First-principles data

Compound; Case; Method; WBI of the Ta–O bond to the leaving group; IAO charge on the central Ta atom [e]; IAO charge on the leaving O [e]
the second transition state in the aqueous cleavage of the Ta-O bond of TaO(OH)2-OTaO(OH)2 (a cluster model of Ta2O5) by Cl⁻; "3 further explicit waters, etchant at 1 mol/L, a path on which the metal first binds the new group; at this point: Ta-O breaks"; ωB97M-V/SMD//B3LYP-D4; 0.03; 1.84; -0.87